Computed values

| formula | case | functional | Hirshfeld charge on the Ir in the product [e] |
|---|---|---|---|
| gas-phase oxidative addition Ir(hfac)(CO)2 + NH3 → IrH(hfac)(NH2)(CO)2 | hfac: hexafluoroacetylacetonate | ωB97X-D3(BJ) | 0.27 |